Calculations on the SrPdTe (110) surface in I4₁md (4.7 Å film) with DFT-HSE06 yield a calculated bandgap of 1.1 eV.

With BEEF-vdW, we obtain for a Pd substitutional on Ga (Pd_Ga) in wurtzite gallium(III) arsenide (1 in 18) (remark: doubtful: it includes the strain energy of another functional's geometry) a substitution energy E_sub of 1.6 eV.

Calculations on Pb substituting for Sn in Cu2CdSnS2Se2 in C2 (1 in 4) with DFT-r2SCAN yield a substitution energy E_sub of 0.7 eV.

With DFT-PBEsol, we obtain for a Re substitutional on Ag (Re_Ag) in chalcopyrite silver aluminium telluride (1 in 8) (remark: doubtful) a substitution energy E_sub of 4.6 eV.

With vdW-DF3-opt1, we obtain for the Y₈IrZn₂ (110) surface in C2/m (9.6 Å film) (remark: doubtful: it includes the strain energy of another functional's geometry) a surface energy per unit area of 1.2 J/m2.

With DFT (LDA), we obtain for CdZn₂STeSe in I2₁2₁2₁ (remark: doubtful: it includes the strain energy of another functional's geometry) an energy of mixing ΔE_mix (reference states: CdZn₂STe₂ and CdZn₂SSe₂, both in space group C222) of 9.316 meV per atom.

Calculations on the FePtCu (100) surface in Imm2 (6.7 Å film) with AM05 yield a work function of 4.3 eV.

With PET-MAD-S 1.6 (machine-learned potential), we obtain for RhPtPd₂Ga₂ in Pmc2₁ a compression modulus of 170 GPa.